- Sc₃GaO₆ in Cmc2₁: DFT-HSE06 calculated electronic band gap 5.84 eV
- YCuW2O8 in P-1: r²SCAN shifted to the HSE06 gap calculated blueshift of the absorption onset from the bandgap 0.21 eV, photon energy at which the direct absorption coefficient reaches 10 μm⁻¹ 3.06 eV, direct optical absorption coefficient α at λ = 589 nm 0.00 per μm, photovoltaic efficiency limit of a 0.5 μm film from direct optical transitions 9.4 %
- Y7GeS5 in Cmcm: DFT-HSE06 calculated electronic band gap 0.00 eV
- Ni₃Sn₂As₂ in R3̄m: DFT-r2SCAN Drude plasma frequency 3.97 eV, RMS Fermi velocity 3.93 ×10⁵ m/s, ρ·λ 13.5 ×10⁻¹⁶ Ω m², minimum plasma frequency 3.90 eV, largest principal value of ωp 4.09 eV, resistivity scaling figure of merit ρλ for the best axis 13.5 ×10⁻¹⁶ Ω m²
- SrIrZn in Imma: DFT-r2SCAN CIELAB lightness L* 80, a* (CIELAB colour) -1, b* coordinate in CIELAB colour space 11, CIE 1976 a,b chroma 11
- Mn3Ni2 in P4/mmm: DFT-r2SCAN optical absorption per unit volume of a small spherical particle in water between 400 and 700 nm 19 μm²/μm³, optical absorption per unit volume of a small spherical particle in water between 700 and 1350 nm 6.6 μm²/μm³
- AgTeO₃ in P2₁/m: DFT-r2SCAN ratio of bulk to shear moduli (K/G) 2.16, P-wave velocity VP 4.40 km/s, transverse acoustic velocity 2.35 km/s, average sound speed v_avg 2.63 km/s, Debye temperature θD 326 K, glass limit of κ_lat 0.88 W m-1 K-1
- W₂MoAl in P4₂/mmc: DFT-r2SCAN bulk resistivity times mean free path along the axis where the product is largest 15.2 ×10⁻¹⁶ Ω m²
- Mg₂ZnIn₂ in Amm2: DFT-r2SCAN formation enthalpy -0.07 eV atom⁻¹
- YCuSnSe₃ in P2₁/m, 119Sn Mössbauer spectrum: r²SCAN+rVV10 Sn isomer shift relative to CaSnO₃ or SnO₂ 3.96 mm/s, electric quadrupole splitting at the tin nucleus -0.27 mm/s, EFG tensor eigenvalue Vzz for Sn 2.84 ×10²¹ V/m², EFG asymmetry parameter η at the Sn site 0.95
- Y6AlS5 in C2/m: DFT-r2SCAN hyperbolic bandwidth 0.00 eV, average interband dielectric loss factor ε″ over the 800–2500 nm band 12
- TlCeZnTe₃ in Cmcm: r²SCAN+rVV10 largest sphere-integrated spin magnetisation 1.05 μ_B, altermagnetic stabilisation energy, min E_other − min EAM -1.3 meV per magnetic atom
- C16H8F3NS3 in P-1: r²SCAN+rVV10 EFG tensor eigenvalue Vzz for N -7.96 ×10²¹ V/m², EFG asymmetry parameter η at the N site 0.03, magnitude of CQ(N) 3.94 MHz, highest N NQR frequency 2.98 MHz
- CrTaSe₅ in P2₁/m: r²SCAN+rVV10 magnetization 0.22 T, spin polarization ratio at the Fermi level 34 %
- Cu3Au12In in P4/mmm: DFT-r2SCAN N(EF) including spin-orbit coupling 0.32 per eV per atom
- hafnium tin carbide (Hf₂SnC) in R3m: DFT-r2SCAN formation enthalpy -0.81 eV atom⁻¹